We ran r²SCAN on TaZn5Zr4 (P4/mmm, no. 123) and found that its net magnetic moment μ is 0.00 μB/atom.

We ran r²SCAN on Ca2ZnAl (Amm2) and found that its E_f is -0.24 eV per atom.

We ran r2SCAN+rVV10 on C5H9N2O8Tm (C2221) and found that its m_e* is 5.80 m_0.

We ran HSE06 on C4H9Cl3Sn (P2_1/m, no. 11) and found that its calculated smallest direct band-gap energy E_g,dir is 4.50 eV, its calculated band gap with SOC is 4.51 eV and its calculated E_g^dir (with SOC) is 4.51 eV.